At the rVV10 level, neutral $\mathrm{Se_{i}}$ in ordered In$_{0.5}$Ga$_{0.5}$S$_{0.125}$Se$_{0.875}$ (P1) (supercell of 32 atoms) shows a theoretical gap between filled and empty levels of 0.037 eV. According to HSE, Sb substituting for P in In4NPAs2 (Pm) (1 in 4) has a theoretical gap between filled and empty levels of 0.071 eV.